DFT (PBEsol) run on Ta3AgAu (I4mm) (remark: doubtful: it relaxed to a cell whose proportions differ from the given one's by over 8%) finished: near-Fermi-level density of states (DOS, window half-width ≈ 0.4 eV) = 0.589 states/eV per atom, polycrystalline shear modulus in the Voigt-Reuss-Hill approximation = 73.55 GPa, VRH Young's modulus = 196.5 GPa, E_mix (ref. Ta3Ag2 and Ta3Au2, both I4/mmm) = -4.742 meV/atom, Poisson's ratio (Voigt–Reuss–Hill average) = 0.336, polycrystalline longitudinal sound velocity = 4.259 km s⁻¹
DFT (r2SCAN) run on CuSbSe (P213), manganese atom occupying an antimony lattice site, 1 in 8 finished: near-Fermi-level density of states (DOS, window half-width ≈ 0.4 eV) = 0.378 states/eV per atom, spin polarization ratio near the Fermi energy = -1.76 %, total magnetization of the cell = 4.812 Bohr magnetons, largest on-site spin moment = 4.496 Bohr magnetons
DFT (r2SCAN) run on Zr2Zn3Al3 (Pmmm) finished: near-Fermi-level density of states (DOS, window half-width ≈ 0.4 eV) = 0.266 states/eV per atom
DFT-LDA run on Au4GaSnSb2 (I4/mmm), neutral antimony vacancy, 32-atom cell finished: near-Fermi-level density of states (DOS, window half-width ≈ 0.4 eV) = 0.438 states/eV per atom
DFT-LDA run on G-phase Ti6Co7Al16 finished: near-Fermi-level density of states (DOS, window half-width ≈ 0.4 eV) = 0.733 states/eV per atom
DFT (PBEsol) run on NbW3Si8 (P4/mmm), neutral silicon vacancy (site 2 of 4), 48-atom cell finished: near-Fermi-level density of states (DOS, window half-width ≈ 0.4 eV) = 0.282 states/eV per atom
hybrid DFT (HSE06) run on Mo3Pd13 (Amm2), neutral palladium antisite on the molybdenum site (next to 1 Mo and 11 Pd), 32-atom cell finished: near-Fermi-level density of states (DOS, window half-width ≈ 0.4 eV) = 0.615 states/eV per atom
r2SCAN+SOC run on Y2Ni4AlSi3 (P-4m2), neutral aluminum antisite on the yttrium site, 30-atom cell finished: near-Fermi-level density of states (DOS, window half-width ≈ 0.4 eV) = 0.538 states/eV per atom
r2SCAN+D3(BJ) run on Hf3Zr9O4 (R32) finished: near-Fermi-level density of states (DOS, window half-width ≈ 0.4 eV) = 0.526 states/eV per atom
DFT-LDA run on ordered GaP0.25Sb0.75 (R3m), tin atom occupying a gallium lattice site (site 1 of 4), 1 in 16 finished: near-Fermi-level density of states (DOS, window half-width ≈ 0.4 eV) = 0.139 states/eV per atom
hybrid DFT (HSE06) run on RhNiSi2 (P4mm), germanium atom occupying a silicon lattice site (next to 4 Ni, 2 Rh and 4 Si), 1 in 16 finished: near-Fermi-level density of states (DOS, window half-width ≈ 0.4 eV) = 0.253 states/eV per atom
DFT (r2SCAN) run on WNiP (P31m), arsenic atom occupying a phosphorus lattice site (3-fold site), 1 in 9 finished: near-Fermi-level density of states (DOS, window half-width ≈ 0.4 eV) = 0.563 states/eV per atom